a-In-Al-Zn-O (In:Al:Zn = 3:1:2) containing an H_i defect (154-atom model no. 2) was studied in HISS (remark: a learned potential made the glass; the activation energy is too high, to judge by measurements on In-Ga-Zn oxides), where its migration energy for long-range transport measured from the global-minimum site, charge state +1 equals 1.57 eV.